Calculated properties

A freestanding 1.24-nm-thick (111)-oriented thin film of Cu [Fm-3m] (6 atomic layers thick, top surface covered by an ordered chlorine overlayer at 9 atoms nm⁻², T = 300 K, current ∥ [10-1]) was studied in PBEsol on rescaled r²SCAN geometries (remark: not checked against measurements; the adsorbed atoms are so close that they probably repel and overlap), where its ballistic Landauer conductance per width equals 16.2 G₀/nm, its Sharvin conductance per unit area equals 1.02 ×10¹⁵ S/m², its specific ballistic conductance (G/A) divided by its bulk value equals 0.858, its σ/σ_bulk in the constant relaxation time approximation with τ = τ_bulk equals 0.657 and its ballistic conductance ratio G/G_clean (same crystallographic direction) equals 0.834. A freestanding 1.08-nm-thick (0001)-oriented thin film of Os [P6_3/mmc] (5 atomic layers thick, top surface covered by an ordered nitrogen overlayer at 7.7 atoms nm⁻², T = 300 K, current ∥ [11-20]) was studied in PBEsol + non-self-consistent spin-orbit coupling on rescaled r²SCAN geometries (remark: not checked against measurements), where its ballistic-limit G/W (chemical potential shift Δμ = -0.2 eV) equals 12.8 G₀/nm, its ballistic-limit G/W (chemical potential shift Δμ = -0.1 eV) equals 13.5 G₀/nm, its ballistic-limit G/W (chemical potential shift Δμ = +0.1 eV) equals 14.5 G₀/nm and its ballistic-limit G/W (chemical potential shift Δμ = +0.2 eV) equals 14.4 G₀/nm. A freestanding 0.75-nm-thick (100)-oriented thin film of OsAl [Pm-3m] (5 atomic layers, Al-terminated on both sides, T = 300 K, transport along [011]) was studied in PBEsol + non-self-consistent spin-orbit coupling on rescaled r²SCAN geometries (remark: not checked against measurements), where its ballistic-limit G/W (chemical potential shift Δμ = -0.2 eV) equals 6.90 G₀/nm, its ballistic-limit G/W (chemical potential shift Δμ = -0.1 eV) equals 5.75 G₀/nm, its ballistic-limit G/W (chemical potential shift Δμ = +0.1 eV) equals 4.74 G₀/nm and its ballistic-limit G/W (chemical potential shift Δμ = +0.2 eV) equals 4.13 G₀/nm. A freestanding 0.79-nm-thick (0001)-oriented thin film of Co [P6_3/mmc] (4 atomic layers thick, top surface covered by an ordered hydrogen overlayer at 9.6 atoms nm⁻², T = 300 K, current ∥ [1-100]) was studied in PBEsol (remark: not checked against measurements), where its ballistic Landauer conductance per width equals 12.2 G₀/nm, its Sharvin conductance per unit area equals 1.19 ×10¹⁵ S/m², its specific ballistic conductance (G/A) divided by its bulk value equals 1.10, its σ/σ_bulk in the constant relaxation time approximation with τ = τ_bulk equals 1.02 and its relative contribution of the majority spin channel to the total ballistic conductance equals 44 %. Within r2SCAN, a freestanding 0.49-nm-thick (0001)-oriented thin film of Ta2N [P-3m1] (slab of 3 atomic planes cleaved to leave Ta 1.26 Å above the underlying N plane on each face, conduction along [1-100] at 300 K) (remark: not checked against measurements) is found to have a ballistic-limit G/W (chemical potential shift Δμ = -0.2 eV) of 5.20 G₀/nm, a ballistic-limit G/W (chemical potential shift Δμ = -0.1 eV) of 5.64 G₀/nm, a ballistic-limit G/W (chemical potential shift Δμ = +0.1 eV) of 6.37 G₀/nm and a ballistic-limit G/W (chemical potential shift Δμ = +0.2 eV) of 6.56 G₀/nm. A freestanding 1.7-nm-thick (010)-oriented thin film of HfSi2 [Cmcm] (slab of 11 atomic planes cleaved to leave Si 2.10 Å above the underlying Hf plane on each face, conduction along [001] at 300 K) was studied in PBEsol + non-self-consistent spin-orbit coupling on rescaled r²SCAN geometries (remark: not checked against measurements), where its ballistic-limit G/W (chemical potential shift Δμ = -0.2 eV) equals 12.9 G₀/nm, its ballistic-limit G/W (chemical potential shift Δμ = -0.1 eV) equals 12.3 G₀/nm, its ballistic-limit G/W (chemical potential shift Δμ = +0.1 eV) equals 9.87 G₀/nm and its ballistic-limit G/W (chemical potential shift Δμ = +0.2 eV) equals 9.75 G₀/nm. Within PBEsol on rescaled r²SCAN geometries, a freestanding 1.87-nm-thick (110)-oriented thin film of OsSi [Pm-3m] (number of atomic layers: 9, T: 300 K, transport axis: [1-10]) (remark: not checked against measurements) is found to have a ballistic-limit G/W (chemical potential shift Δμ = -0.2 eV) of 15.3 G₀/nm, a ballistic-limit G/W (chemical potential shift Δμ = -0.1 eV) of 13.7 G₀/nm, a ballistic-limit G/W (chemical potential shift Δμ = +0.1 eV) of 10.2 G₀/nm and a ballistic-limit G/W (chemical potential shift Δμ = +0.2 eV) of 9.27 G₀/nm. A freestanding 1.65-nm-thick (101)-oriented thin film of Pt2Si [I4/mmm] (slab of 15 atomic planes cleaved to leave Pt 0.82 Å above the underlying Si plane on each face, conduction along [010] at 300 K) was studied in PBEsol on rescaled r²SCAN geometries (remark: not checked against measurements), where its ballistic Landauer conductance per width equals 9.86 G₀/nm, its Sharvin conductance per unit area equals 0.466 ×10¹⁵ S/m², its specific ballistic conductance (G/A) divided by its bulk value equals 0.933 and its σ/σ_bulk in the constant relaxation time approximation with τ = τ_bulk equals 0.719.